First-principles data

HSE06 predicts that the (100) surface of Ta8Pt in I4/mmm (14.4 Å film) (remark: doubtful: it includes the strain energy of another functional's geometry) has a surface energy of 3.4 J/m2.
r2SCAN predicts that a (11-20)-oriented Ga2Mg2Ca2Sr surface in R-3m, rhombohedral (4.8 Å film) has a surface energy of 0.7 J/m2.